TM predicts that TaMnNiRh in I-4m2, No. 119 (at the lattice parameters of TaMnIrRh) has a magnetic moment of 0.0 μB per atom.

DFT-PBEsol gives Pt2Ni3CoAl6 in Amm2, No. 38 a magnetic moment of 0.0 μB per atom.

DFT-PBEsol predicts that Mn5Co6Ge in Immm, No. 71 has a magnetic moment of 1.7 μB per atom.

SCAN gives hexagonal CsVCl3 in P63/mmc a magnetic moment of 0.6 μB per atom.

DFT (LDA) predicts that Fe2Si in P-3m1, No. 164 has a magnetic moment of 0.6 μB per atom.

DFT-PBEsol gives VSn3S4Te4 in P3m1, No. 156 a magnetic moment of 0.1 μB per atom.

SCAN+rVV10 gives V2RuNi2Si4 in P3m1, No. 156 a magnetic moment of 0.2 μB per atom.

TASK gives MnNiV2O7 in C2 (-4.5% uniaxial strain along [001]) (remark: not the ground state) a magnetic moment of 0.6 μB per atom.

DFT-PBEsol gives MnFe8Pd2Ni in Pmm2 (remark: doubtful) a magnetic moment of 1.3 μB per atom.

WC gives CoAl in R-3m, No. 166 a magnetic moment of 0.3 μB per atom.

DFT-r2SCAN predicts that Mo2InGaO8 in Imm2, No. 44 has a magnetic moment of 0.2 μB per atom.

TM gives MnSi in P2_13, No. 198 (at the lattice parameters of WSi) a magnetic moment of 1.0 μB per atom. Measurements on unstrained MnSi (phase not stated) find a saturation moment per atom of 0.2 μB (spontaneous moment).